First-principles data

With PBEsol (partly with r2SCAN force constants) + T-matrix and Boltzmann transport, we obtain for $\mathrm{Zn_{Si}}$ in 4H-carborundum (4H polytype, Si(h) site, q = -1, 1 unpaired electron, no phonon-carrier scattering, directionally averaged) (remark: the same calculation in r2SCAN missed its lab check on dopants that give free carriers; the defect's scattering is probably a little low; leaves out scattering by the defect's spin or reorientation; rough, as its electronic state depends on the k-points; sensitive to a small gap between the defect's levels) a k$_L$ (300 K, defect conc. 1e17 cm⁻³) of 422 W/(m K), a κ$_L$ at room temperature with 1 × 10¹⁸ defects/cm³ of 399 W/(m K), a κ$_L$ at room temperature with 1 × 10¹⁹ defects/cm³ of 311 W/(m K) and a lattice contribution to the thermal conductivity at room temperature with 1 × 10²⁰ defects per cm³ of 168 W/(m K).
With HSE06 (partly with r2SCAN force constants) + T-matrix and Boltzmann transport, we obtain for $\mathrm{Cu_{Hf}}$ in monoclinic hafnium dioxide (P2$_1$/c) (charge -2, 1 unpaired electron, Cu relaxed off the site, no free-carrier scattering, 1e20 defects/cm³, axes a < b < c) (remark: the same calculation in r2SCAN missed its lab check on dopants that give free carriers; the defect's scattering is probably a little low; leaves out scattering by the defect's spin or reorientation; the host's anharmonic force constants fit less well than usual) a lattice thermal conductivity along the a axis at room temperature of 10.7 W/(m K), a phonon thermal conductivity in the b direction at room temperature of 11.5 W/(m K) and a lattice thermal conductivity perpendicular to the ab plane at room temperature of 9.15 W/(m K).